Calculated properties

r²SCAN predicts that Zr$_3$HfRb$_2$O$_9$ (R3m, rhombohedral) has a volumetric mass density of 5.50 g/cm3, a decomposition energy ΔE$_d$ (compound minus competing phases) of 45 meV/atom and an energy of cohesion of 6.66 eV/atom.
r²SCAN gives ordered Sr$_{0.5}$Ca$_{0.5}$Al$_2$O$_4$ (Imm2, orthorhombic) an average volume per atom of 12.7 Å³/atom.
r²SCAN gives BiCs$_5$O$_5$ (P1, triclinic) a formation energy of -1.35 eV/atom.
PBE+U linear response, mean field gives CsCoO2 (I-42d) (transition: Néel) a molecular-field Néel point from a linear-response calculation of 1145 K.
r²SCAN predicts that Rh$_6$ScP$_4$ (P$\bar{6}$, hexagonal) has a net spin moment of 0.00 μB per atom.
r2SCAN+rVV10 gives CdSiTe3 (C2/m) an average volume per atom of 34.3 Å³/atom.
r2SCAN+rVV10 gives GdYSe2S (Cmcm) a largest site-resolved magnetic moment of 6.98 μB, a magnetic polarization J of 0.66 T and an energy of the lowest non-ferromagnetic order relative to the ferromagnetic state of 0.0 meV per magnetic atom.
r2SCAN+D4 gives ordered PI$_{0.5}$Cl$_{3.5}$ (Cm, monoclinic) an average volume per atom of 32.7 Å³/atom.